## B3 Ca5 F1 O9 in Cm, monoclinic, under uniaxial strain of +0.75% in the [010] direction
DD-r2SCANH results
calculated band-gap energy: 8.07 eV

## La4 Pt1 in P2/m, monoclinic
PBEsol results
mass density: 7.557 g/cm3
average nearest-neighbor distance: 2.881 Å
a: 6.381 Å
unit cell dimension b: 3.983 Å
c-axis length: 6.500 Å
lattice parameter β (conventional cell): 92.97 deg

## Sn6STe5 in P-3m1, on the lattice of Pb6STe5
r2SCAN results
calculated direct gap Eg,dir: 0.276 eV

## Al9 Hf1 Nb1 Ta1 in Fmm2, orthorhombic
PBEsol results
electronic DOS in a window of about ±0.4 eV centered on the Fermi energy: 0.247 states/eV per atom
G_VRH: 102.7 GPa
isotropic Young's modulus in the Voigt–Reuss–Hill (VRH) scheme: 242.9 GPa
Poisson's ratio (Voigt–Reuss–Hill average): 0.183
longitudinal sound velocity vl (polycrystalline): 6.639 km/s
transverse sound velocity vt of the polycrystalline aggregate: 4.135 km/s